First-principles data

Compound, Space group, System, Method, Result
NiSe, R-3m, "2D slab, layer count 4", optB86b-vdW, work function 4.84 eV
PtAg3, Pm-3m, "substitutional Pd on the Pt site, 1 of 8 replaced", GGA-PBEsol, substitution energy E_sub -0.27 eV